Simulation summary

- Y₂CuGa (110) in P4/mmm, #123, film 9.7 angstroms in thickness: MACE-MPA-0 (machine-learned potential) specific surface energy 1.0 J/m^2
- NbRhCoGa (110) in F4̄3m, #216, film 8.6 angstroms in thickness: PBEsol specific surface energy 1.9 J/m^2